rev-vdW-DF2 gives the band of the O-H stretch of hydrogen-bonded OH bonded to Si (the lower in wavenumber of 2 such; one mode per cell) at the reacting site after the step O-H* + Hf(OiPr)4 → O-Hf(OiPr)3* + iPrOH on SiO₂(101) (α-cristobalite, 4.9 single silanols/nm²) (slab model with a cell area of 1.6 nm²) (remark: not checked against measurements; the product may have lower forms) an absolute IR intensity A per cell (E-field perpendicular to the surface) of 200 km/mol. GGA-PBEsol predicts that the band of the bend of SiH bonded to three Si (8 modes per cell) at the reacting site after the step GeCl4(g) → GeCl3* + Cl* (at two bonded surface atoms (bare Si and bare Si)) on otherwise H-passivated (110) surface of Si (slab model with a cell area of 1.3 nm²) (remark: not checked against measurements; the product may have lower forms) has an absolute IR intensity A per cell (E-field perpendicular to the surface) of 2.8 km/mol.